First-principles data

According to PET-MAD-S 1.6 (machine-learned potential), Al4In4P4Sb3As [R3m, No. 160] (ε_biax = -1% in the (0001) plane) has a volume of 26.2 Å³ per atom.